Q: What does r2SCAN meta-GGA give for GaAlSb$_2$ [R3m, #160]?
A: The calculated minimum direct band gap is 0.66 eV.

Task: estimate the HSE06 hybrid DFT result for Sc$_2$TiO$_5$ [Cmc2$_1$, #36].
Answer: κ$_{lat}$ (a axis, 300 K, HSE06 BTE) 9.94 W/mK, HSE06 phonon thermal conductivity in the b direction at 300 K from Boltzmann transport theory 8.00 W/mK, lattice thermal conductivity along the c axis at 300 K (BTE, HSE06) 9.61 W/mK, Λ at κ$_{cum}$/κ$_L$ = 0.5 (HSE06 phonon BTE, 300 K) 50.0 nm, κ$_L$,avg (300 K, isotopically pure, BTE, HSE06) 9.19 W/mK and Γ$_{4ph}$/Γ$_{total}$ of heat-carrying modes (300 K, BTE, HSE06) 7.0 %

When In2S3 (I41/amd) is measured, the density is 4.63 g/cm³. When In2S3 (β, I41/amd) is measured, the smallest direct gap is 2.03 eV (300 K, optical).
Task: estimate the HSE06 hybrid DFT result for corundum-type In$_2$S$_3$.
Answer: calculated minimum direct band gap 1.70 eV, mass density 4.89 g/cm^3 and E$_{hull}$ (compound itself excluded from the hull) 33 meV per atom

Task: estimate the r2SCAN meta-GGA result for half-Heusler TiFeSb.
Answer: mean atomic volume 18 Å^3/atom

Task: estimate the r2SCAN meta-GGA result for In$_5$S$_5$Cl [P2$_1$/m, #11].
Answer: bulk modulus K 38 GPa

Task: estimate the HSE06 hybrid DFT result for CsNa$_2$P [Pmmn, #59].
Answer: calculated minimum direct band gap 1.01 eV, calculated fundamental gap including spin–orbit effects 0.93 eV, mass density 2.73 g/cm^3 and E$_{hull}$ (compound itself excluded from the hull) 14 meV per atom

Q: What does r2SCAN meta-GGA give for the Hf$_3$O(11-23) surface [R-3c, #167]?
A: The surface energy σ is 2.0 J/m².

Task: estimate the PBEsol, from the optical spectrum result for Ti$_3$SiN$_2$ [P6$_3$/mmc, #194] (wavelength: 633, thickness: 10).
Answer: ħω_p (Drude) 3.18 eV

Task: estimate the isotropic Eliashberg theory in r2SCAN result for SrCaCd4 [P6/mmm].
Answer: superconducting critical temperature T$_c$ (isotropic Migdal–Eliashberg, r2SCAN) 0.3 K

Task: estimate the r2SCAN meta-GGA result for clinopyroxene NaGe$_2$VO$_6$.
Answer: shear modulus μ 53 GPa and Young's modulus 135 GPa

Task: estimate the r2SCAN meta-GGA result for Ba$_2$LaO$_3$ [Immm, #71].
Answer: r2SCAN square-wire resistivity ρ (w = 8 nm, T = 300 K, any SOC correction included) 51.1 micro-ohm cm, τ$_{Drude}$ (300 K, r2SCAN, SOC-corrected where applicable) 9.4 fs, phonon-limited resistivity at 77 K from the Ziman formula (r2SCAN, including any spin-orbit correction) 4.50 micro-ohm cm, bare plasma frequency from the r2SCAN functional, after any correction for spin-orbit effects 3.90 eV, phonon-limited temperature coefficient of resistivity α (300 K) 0.381 % per K and resistivity anisotropy ρ$_{max}$/ρ$_{min}$ (r2SCAN, with any spin-orbit correction) 1.37

Q: What does DD-r2SCANH with spin-orbit coupling give for defect chalcopyrite ZnAl$_2$Te$_4$?
A: The bandgap difference (lowest direct − fundamental, DD-r2SCANH) is 0.15 eV.

Task: estimate the DD-r2SCANH result for beta-Li$_2$SO$_4$ [P2$_1$/c, #14].
Answer: bandgap difference (lowest direct − fundamental, DD-r2SCANH) 0.03 eV

Q: What does r2SCAN meta-GGA give for SrP [P-62m]?
A: The mass density is 3.46 g/cm^3, the E$_{hull}$ (compound itself excluded from the hull) is -26 meV per atom and the energy of cohesion is 3.84 eV atom⁻¹.

Q: What does r2SCAN meta-GGA give for In$_3$Te$_2$ [R-3m, #166]?
A: The bulk modulus K is 17 GPa.

Q: What does r2SCAN meta-GGA give for LaIr2O6 [P-31m]?
A: The ΔH$_f$ is -1.7 eV atom⁻¹.

Q: What does r2SCAN meta-GGA give for W$_7$Mo [R-3m, #166]?
A: The ΔH$_f$ is 0.0 eV atom⁻¹.

Q: What does HSE06, with r2SCAN's spin-orbit correction give for BaAu$_2$GeSe$_4$ [I222, #23]?
A: The calculated absorber energy bandgap (E$_g$) in the photodiode is 1.01 eV.

Q: What does the Boltzmann equation for a metal (on r2SCAN's electron-phonon coupling, with PBEsol's spin-orbit correction) give for ZrTa$_3$C$_4$ [I4/mmm, #139]?
A: The electron λ$_{mfp}$ (300 K, r2SCAN, any SOC correction applied) is 4.1 nm, the electron-phonon resistivity ρ$_e$-ph at T = 300 K is 22.73 micro-ohm cm, the r2SCAN square-wire resistivity ρ (w = 8 nm, T = 300 K, any SOC correction included) is 27.4 micro-ohm cm, the τ$_{Drude}$ (300 K, r2SCAN, SOC-corrected where applicable) is 4.4 fs, the resistivity anisotropy ρ$_{max}$/ρ$_{min}$ (r2SCAN, with any spin-orbit correction) is 1.11 and the minimum over directions of the phonon-limited resistivity ρ at 300 K (r2SCAN, with SOC correction if any) is 21.95 micro-ohm cm.

Task: estimate the r2SCAN meta-GGA result for the Mn$_2$Pd$_4$AlSn(01-18) surface [R-3m, #166].
Answer: surface energy σ 1.3 J/m²

Task: estimate the Boltzmann equation in the hybrid HSE06 result for pyrite-type MgSe$_2$.
Answer: HSE06 BTE fraction of phonon thermal conductivity arising from intermode tunneling at 300 K 2.40 %, max-to-min anisotropy ratio of the phonon thermal conductivity at 300 K from HSE06 BTE calculations 1.00, κ$_L$ along the lowest-κ direction at 300 K (HSE06, BTE) 6.40 W/mK, mode-averaged phonon linewidth normalized by frequency at 300 K with the HSE06 hybrid functional 1.3 % and mean phonon thermal conductivity at 300 K from Boltzmann transport with the HSE06 hybrid functional 6.40 W/mK

Q: What does r2SCAN meta-GGA give for the LiYB$_{12}$(221) surface [Fm-3m, #225]?
A: The surface energy σ is 2.2 J/m².

Q: What does r2SCAN meta-GGA give for CaGa$_2$S$_4$ [Cccm, #66]?
A: The high-frequency dielectric constant ε$_∞$ (r2SCAN) is 5.17.

Q: What does r2SCAN meta-GGA give for the Nb$_2$Co$_3$Ga(10-11) surface [P6$_3$/mmc, #194]?
A: The surface energy σ is 2.6 J/m².